Relaxed structures from a DFT study of these cases, among others:
- MoO2Cl2 adsorbed on a full inhibitor layer of (dimethylamino)dimethyl(octyl)silane (bound by SiMe2(nOct)(NMe2) → SiC12H28N* + ½ H2; 2.6 per nm²) on bare Mo(110)
- the reaction MoO2Cl2 → MoOCl2* + O* at a full inhibitor layer of (dimethylamino)dimethyl(octyl)silane (bound by SiMe2(nOct)(NMe2) → SiC12H28N* + ½ H2; 2.6 per nm²) on bare Mo(110)
- the reaction [C12H28NSi]* + MoO2Cl2 → Cl* + [C12H28NSi]MoO2Cl* at a full inhibitor layer of (dimethylamino)dimethyl(octyl)silane (bound by SiMe2(nOct)(NMe2) → SiC12H28N* + ½ H2; 2.6 per nm²) on bare Mo(110)
- the reaction MoO2Cl2 → MoO2Cl* + Cl* at a full inhibitor layer of (dimethylamino)dimethyl(octyl)silane (bound by SiMe2(nOct)(NMe2) → SiC12H28N* + ½ H2; 2.6 per nm²) on bare Mo(110)
- MoO2Cl2 adsorbed on a full inhibitor layer of (dimethylamino)dimethyl(octyl)silane (bound by SiMe2(nOct)(NMe2) → SiC12H28N* + ½ H2; 2.6 per nm²), less one molecule per cell, on bare Mo(110)
- the reaction MoO2Cl2 → MoO2Cl* + Cl* at a full inhibitor layer of (dimethylamino)dimethyl(octyl)silane (bound by SiMe2(nOct)(NMe2) → SiC12H28N* + ½ H2; 2.6 per nm²), less one molecule per cell, on bare Mo(110)
- the reaction MoO2Cl2 → MoOCl2* + O* at a full inhibitor layer of (dimethylamino)dimethyl(octyl)silane (bound by SiMe2(nOct)(NMe2) → SiC12H28N* + ½ H2; 2.6 per nm²), less one molecule per cell, on bare Mo(110)
- the reaction MoO2Cl2 → MoO2Cl2* (between the inhibitors) at a full inhibitor layer of (dimethylamino)dimethyl(octyl)silane (bound by SiMe2(nOct)(NMe2) → SiC12H28N* + ½ H2; 2.6 per nm²), less one molecule per cell, on bare Mo(110)

They can include metastable forms and reference structures, such as a clean host or a free molecule. Learned potentials proposed many of the starting structures, and made any amorphous part.

A slab (C36Cl2H84Mo89N3O2Si3), relaxed in r2SCAN+rVV10 with the first 44 atoms held:
219
Lattice="12.9631 0 0 -6.1003 11.8623 0 0 0 32.5" pbc="T T F"
Mo 6.482 0 6
Mo 9.15 0.539 6
Mo 11.819 1.078 6
Mo 1.525 1.618 6
Mo 4.194 2.157 6
Mo 6.863 2.696 6
Mo 9.532 3.235 6
Mo -0.762 3.774 6
Mo 1.906 4.314 6
Mo 4.575 4.853 6
Mo 7.244 5.392 6
Mo -3.05 5.931 6
Mo -0.381 6.47 6
Mo 2.288 7.01 6
Mo 4.957 7.549 6
Mo 7.625 8.088 6
Mo -2.669 8.627 6
Mo 0 9.166 6
Mo 2.669 9.706 6
Mo 5.338 10.245 6
Mo -4.957 10.784 6
Mo -2.288 11.323 6
Mo 0 0 8.223
Mo 2.669 0.539 8.223
Mo 5.338 1.078 8.223
Mo 8.007 1.618 8.223
Mo 10.676 2.157 8.223
Mo 0.381 2.696 8.223
Mo 3.05 3.235 8.223
Mo 5.719 3.774 8.223
Mo 8.388 4.314 8.223
Mo -1.906 4.853 8.223
Mo 0.763 5.392 8.223
Mo 3.431 5.931 8.223
Mo 6.1 6.47 8.223
Mo 8.769 7.01 8.223
Mo -1.525 7.549 8.223
Mo 1.144 8.088 8.223
Mo 3.813 8.627 8.223
Mo 6.482 9.166 8.223
Mo -3.813 9.706 8.223
Mo -1.144 10.245 8.223
Mo 1.525 10.784 8.223
Mo 4.194 11.323 8.223
Mo 4.169 2.167 10.432
Mo 9.522 3.249 10.431
Mo 4.595 4.845 10.422
Mo 7.611 8.127 10.43
Mo 0.016 9.137 10.389
Mo -4.939 10.769 10.43
Mo 9.138 0.532 10.494
Mo 11.806 1.057 10.466
Mo 1.504 1.597 10.467
Mo 6.884 2.696 10.478
Mo -0.749 3.768 10.462
Mo 1.903 4.318 10.48
Mo 7.254 5.417 10.458
Mo 9.897 5.92 10.464
Mo -0.388 6.451 10.477
Mo 2.275 6.984 10.462
Mo 4.953 7.545 10.45
Mo -2.672 8.603 10.455
Mo 2.679 9.704 10.471
Mo 5.337 10.27 10.472
Mo -2.305 11.34 10.467
Mo 0.381 11.842 10.477
Mo 5.718 3.861 12.548
Mo 12.927 0.053 12.645
Mo 2.668 0.493 12.643
Mo 8.043 1.654 12.634
Mo 10.641 2.112 12.577
Mo 0.416 2.7 12.582
Mo 3.074 3.271 12.552
Mo -1.938 4.858 12.592
Mo 3.412 5.925 12.567
Mo 6.116 6.51 12.56
Mo 8.822 6.995 12.604
Mo 1.115 8.011 12.592
Mo 3.829 8.7 12.575
Mo 6.524 9.202 12.56
Mo -1.114 10.098 12.562
Mo 5.324 1.203 12.664
Mo 8.303 4.277 12.738
Mo -1.504 7.508 12.657
Mo -3.824 9.676 12.721
Mo 1.466 10.822 12.696
Mo 0.743 5.27 12.808
Mo 4.164 11.204 12.79
O 6.87 0.511 13.979
O 3.821 1.045 14.219
H 3.769 7.118 14.174
C 2.618 7.421 14.209
C -0.733 1.53 14.33
H 11.284 2.188 14.444
C -2.804 6.393 14.372
H 2.715 8.503 14.501
H -2.252 5.409 14.565
Mo -1.078 11.371 14.573
H 0.031 2.236 14.738
H -2.139 7.141 14.869
H 3.144 4.111 15.015
H 1.78 2.988 15.123
N 8.099 4.417 15.113
H 6.048 4.989 15.064
H 6.584 7.256 15.148
H 6.347 3.243 15.245
H 6.083 9.593 15.181
Cl -3.121 10.041 15.179
N 4.547 11.053 15.247
N 1.25 5.044 15.271
H 4.45 8.938 15.312
H 8.508 2.369 15.391
C 2.183 3.923 15.517
C 6.693 4.244 15.539
H 2.569 10.358 15.499
H 8.827 0.233 15.624
H 9.914 3.424 15.56
Si 8.767 6.04 15.601
C 5.105 9.743 15.641
H -0.497 3.916 15.659
Si 11.836 0.447 15.803
C 8.851 3.334 15.774
Si 2.024 6.603 15.753
H 1.957 0.961 15.927
C 7.368 7.235 15.911
C 3.212 11.156 15.878
H -0.648 5.646 15.98
H 7.781 8.245 15.976
C 0.022 4.793 16.053
H -0.029 7.972 16.1
H -5.285 10.744 16.121
H 4.218 5.61 16.401
H 2.377 3.787 16.588
H 6.591 4.325 16.632
Cl 0.019 10.831 16.599
C 0.821 7.637 16.697
H 5.217 9.668 16.734
C -5.734 11.58 16.654
H 4.055 7.3 16.78
C 1.439 0.789 16.877
H 8.693 3.361 16.859
C 3.532 6.337 16.851
H 6.914 6.987 16.879
H 4.102 1.455 17.015
H 9.965 1.638 17.031
H 1.329 8.541 17.042
H 3.263 11.056 16.97
H 0.251 4.616 17.115
H -2.344 7.741 17.054
C 11.018 1.427 17.186
H 0.983 1.748 17.162
H -2.571 5.145 17.261
C 9.56 5.859 17.305
H 11.531 2.378 17.353
H 0.453 7.114 17.581
H 6.882 11.194 17.622
H -3.237 11.28 17.728
C -2.886 7.2 17.841
C 2.468 0.419 17.94
H 6.297 1.925 17.946
C 3.625 1.407 18.004
H 8.836 5.428 18.01
H 11.096 0.853 18.114
H -3.727 7.851 18.108
H 3.239 2.416 18.208
C 3.313 6.007 18.329
H 5.44 7.85 18.293
H 2.856 5.015 18.428
H -0.913 8.852 18.498
H 5.341 5.372 18.688
H -1.175 6.317 18.775
H 2.599 6.715 18.766
H 4.989 0.014 18.896
H 1.971 0.361 18.916
H 8.646 2.555 18.928
C 4.677 1.053 19.046
C 5.903 1.954 18.971
C -1.947 7.054 19.034
C 4.605 6.045 19.147
H 5.607 2.994 19.164
C 5.211 7.438 19.283
H 7.428 9.199 19.281
C -1.27 8.366 19.413
H 1.107 9.714 19.454
H 7.345 0.541 19.681
H 7.219 6.772 19.694
H 4.469 8.114 19.727
H -2 9.056 19.849
C 7.009 1.551 19.937
C 8.193 2.508 19.922
H -2.485 6.626 19.889
H 0.527 7.351 20.006
H 4.238 1.109 20.051
C 6.478 7.458 20.128
H 7.883 3.522 20.192
H 4.411 5.647 20.15
C 7.096 8.844 20.266
H 3.319 10.604 20.301
C -0.091 8.186 20.363
H -3.669 10.597 20.415
C 0.788 9.426 20.465
H 8.974 2.201 20.621
H 6.327 9.552 20.601
H 0.2 10.272 20.844
H -3.939 8.153 20.913
H 6.599 1.489 20.952
H 2.542 8.315 21.005
H 6.25 7.062 21.126
C 8.267 8.875 21.24
C 2.017 9.218 21.342
C 2.974 10.403 21.319
H -0.445 7.891 21.359
C -4.065 10.254 21.373
H -4.799 10.991 21.71
H 2.485 11.31 21.682
H 3.853 10.224 21.941
H -3.241 10.252 22.09
H 7.922 8.529 22.221
H 1.702 9.015 22.371

A slab (C36Cl2H84Mo89N3O2Si3), relaxed in r2SCAN+rVV10 with the first 44 atoms held:
219
Lattice="12.9631 0 0 -6.1003 11.8623 0 0 0 32.5" pbc="T T F"
Mo 6.482 0 6
Mo 9.15 0.539 6
Mo 11.819 1.078 6
Mo 1.525 1.618 6
Mo 4.194 2.157 6
Mo 6.863 2.696 6
Mo 9.532 3.235 6
Mo -0.762 3.774 6
Mo 1.906 4.314 6
Mo 4.575 4.853 6
Mo 7.244 5.392 6
Mo -3.05 5.931 6
Mo -0.381 6.47 6
Mo 2.288 7.01 6
Mo 4.957 7.549 6
Mo 7.625 8.088 6
Mo -2.669 8.627 6
Mo 0 9.166 6
Mo 2.669 9.706 6
Mo 5.338 10.245 6
Mo -4.957 10.784 6
Mo -2.288 11.323 6
Mo 0 0 8.223
Mo 2.669 0.539 8.223
Mo 5.338 1.078 8.223
Mo 8.007 1.618 8.223
Mo 10.676 2.157 8.223
Mo 0.381 2.696 8.223
Mo 3.05 3.235 8.223
Mo 5.719 3.774 8.223
Mo 8.388 4.314 8.223
Mo -1.906 4.853 8.223
Mo 0.763 5.392 8.223
Mo 3.431 5.931 8.223
Mo 6.1 6.47 8.223
Mo 8.769 7.01 8.223
Mo -1.525 7.549 8.223
Mo 1.144 8.088 8.223
Mo 3.813 8.627 8.223
Mo 6.482 9.166 8.223
Mo -3.813 9.706 8.223
Mo -1.144 10.245 8.223
Mo 1.525 10.784 8.223
Mo 4.194 11.323 8.223
Mo 4.171 2.177 10.435
Mo 9.516 3.244 10.435
Mo -0.751 3.768 10.448
Mo 4.588 4.841 10.44
Mo 7.601 8.099 10.413
Mo -0.012 9.163 10.406
Mo 2.713 9.701 10.432
Mo -4.923 10.763 10.443
Mo 6.475 0.002 10.455
Mo 9.169 0.536 10.49
Mo 11.818 1.051 10.462
Mo 1.516 1.611 10.453
Mo 6.872 2.695 10.474
Mo 1.901 4.329 10.478
Mo 7.25 5.402 10.467
Mo 9.894 5.925 10.468
Mo -0.391 6.461 10.47
Mo 2.278 6.988 10.454
Mo 4.962 7.53 10.458
Mo -2.651 8.625 10.487
Mo 5.359 10.256 10.456
Mo -2.278 11.343 10.496
Mo 1.092 8.042 12.549
Mo 1.489 10.721 12.522
Mo 12.891 0.037 12.613
Mo 2.71 0.542 12.609
Mo 10.747 2.175 12.559
Mo 0.422 2.7 12.591
Mo 3.046 3.266 12.582
Mo 5.691 3.841 12.559
Mo -1.921 4.852 12.599
Mo 3.385 6.019 12.625
Mo 6.128 6.485 12.56
Mo 8.834 6.988 12.619
Mo -1.499 7.577 12.642
Mo 3.859 8.67 12.568
Mo 6.497 9.202 12.578
Mo -3.884 9.646 12.598
Mo 5.294 1.177 12.705
Mo 8.088 1.591 12.677
Mo 8.339 4.231 12.731
Mo 0.754 5.284 12.756
Mo -1.084 10.281 12.768
Mo 4.176 11.189 12.894
O 2.452 11.798 14.028
C -0.639 1.486 14.334
C 2.682 7.586 14.266
C -2.691 6.381 14.362
H 1.693 8.19 14.391
H 11.301 2 14.485
H -2.056 5.433 14.535
Cl -2.843 10.745 14.539
Mo 0.493 11.791 14.618
O 5.368 1.322 14.696
H 0.067 2.288 14.682
H 3.389 8.369 14.651
H 3.351 4.114 14.807
H -2.044 7.158 14.845
H 1.945 3.004 14.908
H 6.63 9.694 14.952
N 8.235 4.355 15.111
H 6.212 4.986 15.054
N 1.485 5.058 15.224
H 6.82 7.232 15.204
H 5.111 8.821 15.238
H 8.595 2.285 15.345
H 6.443 3.236 15.297
C 2.401 3.905 15.337
H 10.025 3.311 15.53
N 4.98 10.921 15.467
H -0.276 3.948 15.585
C 6.826 4.231 15.552
Si 8.947 5.952 15.623
C 5.721 9.66 15.575
C 8.96 3.238 15.746
Si 2.352 6.547 15.773
Si 12.172 0.427 15.874
H 2.277 1.194 15.933
C 0.287 4.77 16.033
C 7.612 7.203 15.955
H 8.074 8.195 15.962
H 3.141 10.016 15.958
H -0.363 5.642 16.066
H -4.839 10.861 16.069
H 4.576 5.502 16.172
C 3.794 10.807 16.332
H 3.215 11.724 16.33
H 2.661 3.681 16.38
H 0.351 7.9 16.389
H 6.735 4.356 16.642
H 4.461 7.165 16.648
H 6.044 9.457 16.607
C -5.299 11.667 16.643
C 3.936 6.202 16.711
H 8.803 3.24 16.831
Cl 0.467 10.881 16.797
C 1.839 0.899 16.894
H 7.167 7.023 16.94
C 1.228 7.505 16.909
H 4.537 1.685 17.006
H 10.334 1.693 17.067
H 0.559 4.488 17.06
C 11.37 1.421 17.255
H 1.36 1.799 17.306
H -2.46 4.914 17.274
C 9.733 5.69 17.318
H -1.829 7.336 17.282
H 1.774 8.374 17.288
H -1.034 2.345 17.432
H 4.07 10.563 17.368
H -2.667 11.425 17.462
H -5.598 11.224 17.604
C 2.966 0.482 17.833
H 0.889 6.93 17.773
C -2.639 6.968 17.924
H -3.391 7.765 17.941
C 4.029 1.563 17.972
H 6.737 2.116 18.026
H 8.954 5.298 17.988
H 11.391 0.846 18.186
H 3.536 2.521 18.191
H 3.695 4.699 18.244
C 3.821 5.785 18.186
H 4.836 8.251 18.337
H -0.567 5.533 18.476
H 5.953 5.912 18.494
H 2.926 6.22 18.647
H 2.545 0.248 18.818
H 5.426 0.257 18.952
C 6.242 2.239 18.998
H 5.879 3.277 19.031
C 5.034 6.213 19.015
C 5.059 1.282 19.059
H 8.995 2.848 19.1
H 7.171 8.038 19.141
H 5.975 10.263 19.175
C -2.081 6.778 19.339
C 5.048 7.716 19.272
C -1.091 5.616 19.432
H 1.341 4.47 19.49
H -1.629 4.669 19.556
H -1.583 7.706 19.64
C 6.353 8.255 19.841
H -4.577 10.158 19.805
H 0.361 0.529 19.912
H 4.221 7.967 19.948
H 4.58 1.346 20.045
C 8.438 2.988 20.031
H 5.04 5.681 19.974
H -2.906 6.625 20.044
H 7.618 0.994 20.074
C 7.258 2.028 20.113
H 8.1 4.028 20.06
C 6.296 9.756 20.096
H 3.543 3.547 20.376
H 0.5 6.701 20.377
C 0.961 4.604 20.513
C -0.039 5.755 20.524
C 7.616 10.356 20.56
H 0.45 3.666 20.766
H 6.602 7.732 20.772
H 5.516 9.969 20.838
C -5.442 11.854 20.818
H 9.139 2.844 20.856
H 1.614 0.405 21.145
H 6.757 2.143 21.081
H 2.644 5.751 21.189
C 3.147 3.665 21.388
C 2.145 4.81 21.449
H -0.515 5.827 21.509
H -5.018 9.844 21.471
H -0.085 0.21 21.589
H 2.678 2.718 21.667
H 3.993 3.828 22.059
H 1.78 4.933 22.475

A slab (C36H84Mo88N3Si3), relaxed in r2SCAN+rVV10 with the first 44 atoms held:
214
Lattice="12.9631 0 0 -6.1003 11.8623 0 0 0 30" pbc="T T F"
Mo 6.482 0 6
Mo 9.15 0.539 6
Mo 11.819 1.078 6
Mo 1.525 1.618 6
Mo 4.194 2.157 6
Mo 6.863 2.696 6
Mo 9.532 3.235 6
Mo -0.762 3.774 6
Mo 1.906 4.314 6
Mo 4.575 4.853 6
Mo 7.244 5.392 6
Mo -3.05 5.931 6
Mo -0.381 6.47 6
Mo 2.288 7.01 6
Mo 4.957 7.549 6
Mo 7.625 8.088 6
Mo -2.669 8.627 6
Mo 0 9.166 6
Mo 2.669 9.706 6
Mo 5.338 10.245 6
Mo -4.957 10.784 6
Mo -2.288 11.323 6
Mo 0 0 8.223
Mo 2.669 0.539 8.223
Mo 5.338 1.078 8.223
Mo 8.007 1.618 8.223
Mo 10.676 2.157 8.223
Mo 0.381 2.696 8.223
Mo 3.05 3.235 8.223
Mo 5.719 3.774 8.223
Mo 8.388 4.314 8.223
Mo -1.906 4.853 8.223
Mo 0.763 5.392 8.223
Mo 3.431 5.931 8.223
Mo 6.1 6.47 8.223
Mo 8.769 7.01 8.223
Mo -1.525 7.549 8.223
Mo 1.144 8.088 8.223
Mo 3.813 8.627 8.223
Mo 6.482 9.166 8.223
Mo -3.813 9.706 8.223
Mo -1.144 10.245 8.223
Mo 1.525 10.784 8.223
Mo 4.194 11.323 8.223
Mo 9.517 3.248 10.44
Mo 4.584 4.831 10.432
Mo 7.599 8.107 10.424
Mo -0.021 9.17 10.439
Mo -4.934 10.765 10.43
Mo 6.482 0.002 10.461
Mo 9.154 0.536 10.469
Mo 11.809 1.058 10.458
Mo 1.52 1.601 10.46
Mo 4.186 2.16 10.457
Mo 6.886 2.699 10.473
Mo -0.749 3.766 10.451
Mo 1.903 4.324 10.473
Mo 7.244 5.405 10.474
Mo 9.896 5.925 10.47
Mo -0.387 6.462 10.481
Mo 2.275 6.994 10.459
Mo 4.952 7.531 10.459
Mo -2.664 8.612 10.467
Mo 2.681 9.714 10.472
Mo 5.342 10.26 10.468
Mo -2.285 11.329 10.461
Mo 12.919 0.026 12.612
Mo 2.684 0.538 12.583
Mo 5.35 1.068 12.603
Mo 8.019 1.605 12.602
Mo 10.651 2.116 12.563
Mo 0.406 2.708 12.584
Mo 3.056 3.249 12.597
Mo 5.681 3.788 12.573
Mo -1.941 4.868 12.584
Mo 3.382 5.962 12.617
Mo 6.113 6.481 12.564
Mo 8.816 6.997 12.612
Mo 1.117 8.048 12.583
Mo 3.894 8.658 12.596
Mo 6.521 9.177 12.57
Mo -3.814 9.722 12.574
Mo -1.14 10.236 12.588
Mo 1.532 10.786 12.589
Mo 8.296 4.28 12.742
Mo -1.508 7.586 12.665
Mo 0.746 5.283 12.762
Mo 4.169 11.201 12.817
C 2.725 7.497 14.244
C -0.698 1.532 14.282
C -2.709 6.41 14.347
H 1.876 8.297 14.352
H 11.24 2.031 14.474
H -2.15 5.416 14.523
H 3.588 8.131 14.596
H -0.011 2.325 14.679
H -2.005 7.158 14.804
H 3.109 3.949 15.082
H 2.131 0.625 15.192
H 1.64 2.981 15.248
N 8.125 4.539 15.163
H 6.169 5.375 15.167
H 6.232 3.606 15.286
H 6.922 7.56 15.274
H -5.272 10.393 15.294
H 8.215 2.476 15.422
N 1.326 5.079 15.351
N 4.542 11.212 15.358
H 9.299 0.959 15.525
H 9.789 3.282 15.523
C 2.145 3.879 15.607
C 6.716 4.54 15.607
Si 8.938 6.091 15.64
H 5.467 9.306 15.55
H 2.449 11.235 15.627
Si 12.122 0.332 15.694
H -0.502 4.092 15.708
C 8.737 3.36 15.799
Si 2.252 6.562 15.772
H 4.674 0.794 15.931
H -2.648 10.545 15.912
C 3.324 11.822 15.926
H -0.535 5.832 16.002
C 7.696 7.424 16.033
H 3.748 9.374 15.99
C 4.697 9.909 16.034
C 0.07 4.935 16.105
H 8.231 8.374 16.115
C -5.428 11.154 16.066
C 1.919 0.17 16.178
H 0.304 8.063 16.168
H 4.32 5.339 16.421
H 2.35 3.75 16.681
H 6.647 4.6 16.705
H 4.423 7.057 16.665
C -2.934 11.302 16.656
C 3.766 6.191 16.821
C 1.133 7.682 16.772
C 4.322 0.402 16.897
H 1.733 1.013 16.857
H 8.633 3.385 16.892
H 9.47 0.002 17.022
H 7.234 7.207 17.003
H 7.368 10.634 17.02
H 7.062 1.167 17.142
H 1.71 8.55 17.11
H 4.948 10.038 17.099
H -0.16 10.847 17.081
H 10.998 2.039 17.165
H 0.255 4.754 17.175
H -2.423 5.018 17.229
H -1.965 7.576 17.158
C 11.813 1.32 17.269
C 9.768 5.792 17.314
H 3.948 1.27 17.46
H -0.249 1.887 17.52
H -3.167 10.761 17.584
H 0.726 7.194 17.658
C -0.615 11.656 17.668
C -2.577 7.062 17.912
C 6.545 0.822 18.047
H 9.021 5.389 18.013
H 11.586 0.678 18.125
H -3.366 7.774 18.183
H 5.573 7.858 18.215
C 3.516 5.991 18.321
H 6.049 1.709 18.465
H 3.038 5.018 18.484
H 9.137 1.726 18.614
H -1.002 11.19 18.585
H 2.808 6.743 18.691
H 1.968 11.289 18.651
H 5.544 5.396 18.765
H -0.96 6.017 18.841
H -0.565 8.568 18.782
H 7.546 9.238 19.013
C 7.557 0.307 19.062
C -1.696 6.78 19.125
C 4.788 6.083 19.165
C 5.361 7.494 19.227
C 8.577 1.357 19.476
C -0.955 8.009 19.64
H 4.601 8.171 19.636
H 7.369 6.874 19.692
H 1.474 9.229 19.842
H 8.083 2.216 19.937
H -2.296 6.327 19.924
H -3.467 10.662 19.85
H 0.919 11.812 19.947
C 7.249 8.99 20.041
H 0.792 6.852 20.118
C 6.63 7.599 20.06
H -1.648 8.69 20.146
H 9.3 0.962 20.194
H 4.574 5.743 20.186
H 6.493 9.734 20.327
C 0.207 7.666 20.567
H -3.79 8.323 20.71
C 1.131 8.85 20.813
H 3.632 10.048 20.818
C -3.822 10.473 20.867
C -4.505 9.115 20.959
H 6.411 7.308 21.095
H -4.513 11.278 21.13
H 2.877 7.672 21.227
H 0.567 9.672 21.271
H -0.17 7.275 21.519
H -2.961 10.54 21.536
C 2.347 8.524 21.67
C 3.297 9.708 21.802
H 8.145 8.926 21.992
H 2.804 10.554 22.287
H 4.183 9.456 22.387
H 2.021 8.195 22.662

A slab (C36Cl2H84Mo89N3O2Si3), relaxed in r2SCAN+rVV10 with the first 44 atoms held:
219
Lattice="12.9631 0 0 -6.1003 11.8623 0 0 0 32.5" pbc="T T F"
Mo 6.482 0 6
Mo 9.15 0.539 6
Mo 11.819 1.078 6
Mo 1.525 1.618 6
Mo 4.194 2.157 6
Mo 6.863 2.696 6
Mo 9.532 3.235 6
Mo -0.762 3.774 6
Mo 1.906 4.314 6
Mo 4.575 4.853 6
Mo 7.244 5.392 6
Mo -3.05 5.931 6
Mo -0.381 6.47 6
Mo 2.288 7.01 6
Mo 4.957 7.549 6
Mo 7.625 8.088 6
Mo -2.669 8.627 6
Mo 0 9.166 6
Mo 2.669 9.706 6
Mo 5.338 10.245 6
Mo -4.957 10.784 6
Mo -2.288 11.323 6
Mo 0 0 8.223
Mo 2.669 0.539 8.223
Mo 5.338 1.078 8.223
Mo 8.007 1.618 8.223
Mo 10.676 2.157 8.223
Mo 0.381 2.696 8.223
Mo 3.05 3.235 8.223
Mo 5.719 3.774 8.223
Mo 8.388 4.314 8.223
Mo -1.906 4.853 8.223
Mo 0.763 5.392 8.223
Mo 3.431 5.931 8.223
Mo 6.1 6.47 8.223
Mo 8.769 7.01 8.223
Mo -1.525 7.549 8.223
Mo 1.144 8.088 8.223
Mo 3.813 8.627 8.223
Mo 6.482 9.166 8.223
Mo -3.813 9.706 8.223
Mo -1.144 10.245 8.223
Mo 1.525 10.784 8.223
Mo 4.194 11.323 8.223
Mo 1.507 1.63 10.439
Mo 9.537 3.262 10.412
Mo 4.584 4.828 10.44
Mo 4.944 7.535 10.448
Mo 7.597 8.12 10.42
Mo 0.002 9.149 10.42
Mo -4.953 10.773 10.42
Mo 9.157 0.534 10.478
Mo 11.811 1.063 10.46
Mo 4.177 2.158 10.472
Mo 6.878 2.692 10.472
Mo -0.744 3.782 10.457
Mo 1.909 4.324 10.471
Mo 7.245 5.408 10.456
Mo 9.895 5.929 10.464
Mo -0.389 6.464 10.489
Mo 2.267 6.986 10.46
Mo -2.668 8.612 10.476
Mo 2.668 9.704 10.465
Mo 5.335 10.266 10.47
Mo -2.295 11.323 10.46
Mo 0.376 11.846 10.475
Mo 5.755 3.836 12.549
Mo 12.892 0.043 12.647
Mo 2.593 0.504 12.565
Mo 8.1 1.669 12.573
Mo 10.68 2.138 12.568
Mo 0.431 2.718 12.577
Mo -1.923 4.868 12.598
Mo 3.388 5.884 12.556
Mo 6.11 6.517 12.558
Mo 8.787 6.959 12.593
Mo 1.137 8.032 12.6
Mo 3.816 8.688 12.567
Mo 6.48 9.187 12.567
Mo -1.204 10.198 12.616
Mo 3.115 3.18 12.672
Mo 8.332 4.283 12.713
Mo -1.523 7.553 12.668
Mo -3.881 9.647 12.725
Mo 1.487 10.798 12.662
Mo 5.419 1.083 12.784
Mo 0.723 5.289 12.819
Mo 4.191 11.21 12.785
O 7.062 0.534 13.85
O 3.798 1.502 13.99
C 2.687 7.485 14.212
C -0.729 1.592 14.33
H 11.315 2.292 14.427
C -2.928 6.325 14.377
H 3.439 6.613 14.39
Mo -2.35 11.331 14.495
H -2.368 5.353 14.575
H 3.323 8.329 14.591
H 0.071 2.287 14.71
H 5.939 4.72 14.888
H -2.301 7.086 14.891
N 8.024 4.29 15.069
H 6.348 7.036 15.074
H 6.356 2.995 15.165
H 6.318 9.777 15.188
H 8.528 2.263 15.345
H 3.086 4.584 15.252
N 1.104 5.366 15.326
H 4.777 8.936 15.319
Cl -3.588 9.444 15.268
N 4.634 11.06 15.271
H 1.814 3.373 15.357
C 6.61 4.031 15.422
H 2.724 10.194 15.506
H 8.831 0.078 15.648
H 9.867 3.39 15.585
Si 8.603 5.94 15.577
H -0.521 8.241 15.58
H -0.541 4.095 15.718
C 2.12 4.359 15.712
Si 1.681 7.034 15.712
C 5.328 9.812 15.655
Si 11.828 0.546 15.822
C 8.802 3.241 15.751
H -0.87 5.821 15.939
C 7.087 6.993 15.885
C 3.292 11.043 15.9
H 1.92 1.335 16.111
C -0.126 5.041 16.076
H 7.39 8.018 16.096
H -5.157 11.042 16.215
C 0.309 8.139 16.281
H 0.688 9.154 16.44
Cl -0.923 11.637 16.416
H 6.43 4.152 16.5
H 5.454 9.74 16.746
C -5.713 11.823 16.73
H 8.598 3.25 16.828
H 2.241 4.315 16.801
H 3.797 6.331 16.758
H 6.589 6.6 16.781
C 1.333 1.134 17.019
H 3.419 8.008 17.022
H 3.352 10.943 16.993
H 9.843 1.549 17.061
C 2.984 7.001 17.072
H -2.583 7.705 17.078
C 10.919 1.479 17.183
H 0.778 2.058 17.233
H 0.082 4.943 17.152
H -0.07 7.782 17.243
H 11.312 2.491 17.311
H 10.235 5.11 17.263
C 9.379 5.794 17.3
H 3.832 2.098 17.359
H 6.908 11.389 17.679
C -3.121 7.148 17.852
H 8.66 5.333 17.991
H -3.309 11.763 17.99
H 11.1 0.948 18.122
H -3.99 7.77 18.101
C 2.291 0.859 18.171
H 6.045 2.413 18.225
C 3.355 1.937 18.334
H 5.078 8.049 18.417
C 2.607 6.71 18.524
H 2.889 2.889 18.623
H 2.034 5.778 18.6
H -1.273 8.924 18.584
H -1.363 6.381 18.805
H 1.946 7.504 18.889
H 4.742 0.527 19.149
H 1.717 0.748 19.1
H 8.441 2.873 19.092
H 4.44 5.754 19.121
C -2.198 7.047 19.062
C 4.435 1.561 19.342
C 5.666 2.453 19.255
H 5.388 3.498 19.448
C 3.832 6.613 19.436
C 4.699 7.867 19.429
H 7.079 9.276 19.357
C -1.636 8.403 19.478
H 0.692 9.832 19.566
H 4.078 8.737 19.683
H -2.716 6.566 19.901
H -2.437 9.035 19.874
H 7.047 0.996 19.997
C 8.017 2.918 20.1
H 6.523 6.948 20.108
C 6.779 2.037 20.208
H 0.153 7.466 20.206
H 7.775 3.964 20.31
H 4.025 1.585 20.36
C 5.885 7.8 20.38
C 6.715 9.078 20.375
H -3.95 10.654 20.402
H 3.509 6.401 20.462
C -0.498 8.303 20.49
H 2.809 10.88 20.495
C 0.35 9.566 20.576
H 6.068 9.926 20.636
H 8.798 2.61 20.798
H -0.265 10.41 20.913
H 8.581 8.236 21.026
H 6.403 2.054 21.237
H 2.138 8.536 21.164
C 7.901 9.039 21.332
H 5.531 7.601 21.399
C -4.31 10.362 21.391
H -0.893 8.048 21.481
C 1.561 9.41 21.489
C 2.462 10.638 21.504
H -4.96 11.163 21.752
H 1.929 11.513 21.883
H -3.446 10.307 22.056
H 3.343 10.485 22.131
H 7.545 8.771 22.333
H 1.225 9.186 22.507
